When a Ga atom (neighbours O at 1.85, 1.87 and 1.89 Å; nearest metal Ga at 2.86 Å; 1.81 Å from the defect) with the most spin in its sphere at an O vacancy holding one H (charge 0; as H on metal; the missing O was bonded to 3 Ga; nearest metals Ga at 1.7 Å, Ga at 1.8 Å, Ga at 2.1 Å, Ga at 3.4 Å and Ga at 3.4 Å) in amorphous Ga2O3 is calculated with HSE06 on r²SCAN geometries (remark: not checked against measurements; a learned potential made the glass; this method's Ga and In couplings were 30 to 70% too small in two measured radicals; the isotropic part lacks core polarization; this form is never the stable one in HSE06), the isotropic component of the ⁶⁹Ga hyperfine coupling tensor is 2502 MHz, the ⁶⁹Ga hyperfine tensor principal component with the smallest absolute value is 2427 MHz, the principal value of A(⁶⁹Ga) with the second-largest magnitude is 2430 MHz and the gallium-69 principal hyperfine parameter A of largest magnitude is 2649 MHz.

We ran r2SCAN on a Ga atom (neighbours O at 1.82, 1.83 and 1.86 Å; nearest metal Zn at 3.18 Å; 1.84 Å from the defect) at an O vacancy (charge +1; the missing O was bonded to 2 Ga and 1 Zn; nearest metals Ga at 1.8 Å, Ga at 2.0 Å, Zn at 2.5 Å, Zn at 3.1 Å and In at 3.3 Å) in amorphous InGaZnO₄ cooled from the melt at 270 K/ps (remark: not checked against measurements; a learned potential made the glass; this method's Ga and In couplings were 30 to 70% too small in two measured radicals; the isotropic part lacks core polarization; this form is never the stable one in HSE06) and found that its isotropic component of the ⁶⁹Ga hyperfine coupling tensor is 824 MHz, its ⁶⁹Ga hyperfine tensor principal component with the smallest absolute value is 782 MHz, its principal value of A(⁶⁹Ga) with the second-largest magnitude is 783 MHz and its gallium-69 principal hyperfine parameter A of largest magnitude is 907 MHz.

When a Ga atom (neighbours O at 1.81, 1.85 and 1.86 Å; H at 1.57 Å; nearest metal Zn at 3.10 Å; 1.57 Å from the defect) at an O vacancy holding two H (charge +1; as two H on metals; the missing O was bonded to 2 Ga and 2 Zn; nearest metals Ga at 2.0 Å, Zn at 2.0 Å, Zn at 2.3 Å, Ga at 2.4 Å and Ga at 3.3 Å) in gallium zinc oxide (amorphous, 5 Ga per 1 Zn) is calculated with HSE06 on r²SCAN geometries (remark: a learned potential made the glass; this method's Ga and In couplings were 30 to 70% too small in two measured radicals; the isotropic part lacks core polarization; this form is never the stable one in HSE06), the isotropic component of the ⁶⁹Ga hyperfine coupling tensor is 151 MHz, the ⁶⁹Ga hyperfine tensor principal component with the smallest absolute value is 140 MHz, the principal value of A(⁶⁹Ga) with the second-largest magnitude is 141 MHz and the gallium-69 principal hyperfine parameter A of largest magnitude is 173 MHz.

We ran HSE06 on r²SCAN geometries on a Ga atom (neighbours O at 1.81, 1.82 and 1.84 Å; nearest metal Ga at 2.74 Å; 2.36 Å from the defect) with the most spin in its sphere at an O vacancy (charge +1; the missing O was bonded to 3 Ga; nearest metals Ga at 1.8 Å, Ga at 2.2 Å, Ga at 2.4 Å, Ga at 3.4 Å and Ga at 3.5 Å) in indium gallium oxide (amorphous, 1 In per 5 Ga) (remark: not checked against measurements; a learned potential made the glass; this method's Ga and In couplings were 30 to 70% too small in two measured radicals; the isotropic part lacks core polarization; this form is never the stable one in HSE06) and found that its isotropic component of the ⁶⁹Ga hyperfine coupling tensor is 1134 MHz, its ⁶⁹Ga hyperfine tensor principal component with the smallest absolute value is 1061 MHz, its principal value of A(⁶⁹Ga) with the second-largest magnitude is 1064 MHz and its gallium-69 principal hyperfine parameter A of largest magnitude is 1276 MHz.

When a Ga atom (neighbours O at 1.82, 1.88 and 1.89 Å; nearest metal Zn at 3.05 Å; 1.66 Å from the defect) with the most spin in its sphere at an O vacancy (charge +1; the missing O was bonded to 2 Ga and 1 Zn; nearest metals Ga at 1.7 Å, Zn at 2.9 Å, Ga at 3.0 Å, Ga at 3.1 Å and Ga at 3.3 Å) in amorphous mixed oxide of indium, gallium and zinc in the atomic proportions 1:3:2 is calculated with LAK on r²SCAN geometries (remark: not checked against measurements; a learned potential made the glass; the isotropic part lacks core polarization; this form is never the stable one in HSE06), the isotropic component of the ⁶⁹Ga hyperfine coupling tensor is 3050 MHz, the ⁶⁹Ga hyperfine tensor principal component with the smallest absolute value is 2968 MHz, the principal value of A(⁶⁹Ga) with the second-largest magnitude is 2970 MHz and the gallium-69 principal hyperfine parameter A of largest magnitude is 3213 MHz.

When a Ga atom (neighbours O at 1.88, 1.88 and 1.89 Å; nearest metal Zn at 2.94 Å; 1.81 Å from the defect) with the most spin in its sphere at an O vacancy (charge +1; the missing O was bonded to 2 Ga and 1 Zn; nearest metals Ga at 1.8 Å, Zn at 2.5 Å, Ga at 2.7 Å, Zn at 3.6 Å and Ga at 3.7 Å) in gallium zinc oxide (amorphous, 1 Ga per 1 Zn) is calculated with r2SCAN (remark: not checked against measurements; a learned potential made the glass; this method's Ga and In couplings were 30 to 70% too small in two measured radicals; the isotropic part lacks core polarization; this form is never the stable one in HSE06), the isotropic component of the ⁶⁹Ga hyperfine coupling tensor is 3467 MHz, the ⁶⁹Ga hyperfine tensor principal component with the smallest absolute value is 3386 MHz, the principal value of A(⁶⁹Ga) with the second-largest magnitude is 3387 MHz and the gallium-69 principal hyperfine parameter A of largest magnitude is 3626 MHz.

We ran r2SCAN on a Ga atom (neighbours O at 1.80, 1.87, 1.88 and 2.01 Å; nearest metal Ga at 3.13 Å; 3.59 Å from the defect) at an O vacancy (charge +1; the missing O was bonded to 3 Ga; nearest metals Ga at 1.8 Å, Ga at 2.0 Å, Ga at 2.2 Å, Zn at 2.9 Å and Ga at 2.9 Å) in amorphous mixed oxide of indium, gallium and zinc in the atomic proportions 1:4:1 (remark: not checked against measurements; a learned potential made the glass; it may ionize in a larger cell; this method's Ga and In couplings were 30 to 70% too small in two measured radicals; the isotropic part lacks core polarization; this form is never the stable one in HSE06) and found that its isotropic component of the ⁶⁹Ga hyperfine coupling tensor is 122 MHz, its ⁶⁹Ga hyperfine tensor principal component with the smallest absolute value is 120 MHz, its principal value of A(⁶⁹Ga) with the second-largest magnitude is 120 MHz and its gallium-69 principal hyperfine parameter A of largest magnitude is 126 MHz.

We ran r2SCAN on a Ga atom (neighbours O at 1.83, 1.84 and 1.87 Å; nearest metal Zn at 2.95 Å; 1.78 Å from the defect) with the most spin in its sphere at an O vacancy (charge +1; the missing O was bonded to 1 Ga and 2 Zn; nearest metals Ga at 1.8 Å, Zn at 2.0 Å, Zn at 2.4 Å, Zn at 3.5 Å and Zn at 3.7 Å) in amorphous mixed oxide of indium, gallium and zinc in the atomic proportions 1:1:2 (remark: not checked against measurements; a learned potential made the glass; this method's Ga and In couplings were 30 to 70% too small in two measured radicals; the isotropic part lacks core polarization; this form is never the stable one in HSE06) and found that its isotropic component of the ⁶⁹Ga hyperfine coupling tensor is 1423 MHz, its ⁶⁹Ga hyperfine tensor principal component with the smallest absolute value is 1363 MHz, its principal value of A(⁶⁹Ga) with the second-largest magnitude is 1368 MHz and its gallium-69 principal hyperfine parameter A of largest magnitude is 1538 MHz.

We ran HSE06 on r²SCAN geometries on a Ga atom (neighbours O at 1.82, 1.84, 1.84 and 1.86 Å; nearest metal Zn at 3.19 Å; 4.67 Å from the defect) at an O vacancy (charge +1; the missing O was bonded to 2 Ga and 1 Zn; nearest metals Ga at 1.9 Å, Zn at 2.0 Å, Ga at 2.2 Å, Ga at 3.2 Å and Ga at 3.5 Å) in gallium zinc oxide (amorphous, 2 Ga per 1 Zn) (remark: not checked against measurements; a learned potential made the glass; this method's Ga and In couplings were 30 to 70% too small in two measured radicals; the isotropic part lacks core polarization; this form is never the stable one in HSE06) and found that its isotropic component of the ⁶⁹Ga hyperfine coupling tensor is 35.6 MHz, its ⁶⁹Ga hyperfine tensor principal component with the smallest absolute value is 33.3 MHz, its principal value of A(⁶⁹Ga) with the second-largest magnitude is 33.9 MHz and its gallium-69 principal hyperfine parameter A of largest magnitude is 39.4 MHz.

When a Ga atom (neighbours O at 1.83, 1.86 and 1.86 Å; nearest metal In at 2.98 Å; 1.68 Å from the defect) at an O vacancy (charge +1; the missing O was bonded to 1 In and 2 Ga; nearest metals Ga at 1.7 Å, In at 1.8 Å, Ga at 2.8 Å, Zn at 3.3 Å and Ga at 3.4 Å) in amorphous mixed oxide of indium, gallium and zinc in the atomic proportions 1:2:1 is calculated with r2SCAN (remark: not checked against measurements; a learned potential made the glass; this method's Ga and In couplings were 30 to 70% too small in two measured radicals; the isotropic part lacks core polarization; this form is never the stable one in HSE06), the isotropic component of the ⁶⁹Ga hyperfine coupling tensor is 1164 MHz, the ⁶⁹Ga hyperfine tensor principal component with the smallest absolute value is 1108 MHz, the principal value of A(⁶⁹Ga) with the second-largest magnitude is 1110 MHz and the gallium-69 principal hyperfine parameter A of largest magnitude is 1274 MHz.

When a Ga atom (neighbours O at 1.79, 1.81, 1.86 and 1.92 Å; nearest metal Zn at 2.86 Å; 4.04 Å from the defect) at an O vacancy (charge +1; the missing O was bonded to 1 Ga and 3 Zn; nearest metals Ga at 1.8 Å, Zn at 1.9 Å, Zn at 2.1 Å, Zn at 2.6 Å and Zn at 3.3 Å) in amorphous mixed oxide of indium, gallium and zinc in the atomic proportions 1:3:6 is calculated with LAK on r²SCAN geometries (remark: not checked against measurements; a learned potential made the glass; the isotropic part lacks core polarization; this form is never the stable one in HSE06), the isotropic component of the ⁶⁹Ga hyperfine coupling tensor is 23.2 MHz, the ⁶⁹Ga hyperfine tensor principal component with the smallest absolute value is 21.5 MHz, the principal value of A(⁶⁹Ga) with the second-largest magnitude is 21.6 MHz and the gallium-69 principal hyperfine parameter A of largest magnitude is 26.3 MHz.

When a Ga atom (neighbours O at 1.80, 1.81 and 1.84 Å; nearest metal Zn at 3.02 Å; 2.02 Å from the defect) at an O vacancy (charge +1; the missing O was bonded to 1 In, 1 Ga and 2 Zn; nearest metals Ga at 2.0 Å, Zn at 2.1 Å, Zn at 2.3 Å, In at 2.6 Å and Ga at 3.3 Å) in amorphous mixed oxide of indium, gallium and zinc in the atomic proportions 3:1:2 is calculated with LAK on r²SCAN geometries (remark: not checked against measurements; a learned potential made the glass; the isotropic part lacks core polarization; this form is never the stable one in HSE06), the isotropic component of the ⁶⁹Ga hyperfine coupling tensor is 532 MHz, the ⁶⁹Ga hyperfine tensor principal component with the smallest absolute value is 494 MHz, the principal value of A(⁶⁹Ga) with the second-largest magnitude is 494 MHz and the gallium-69 principal hyperfine parameter A of largest magnitude is 608 MHz.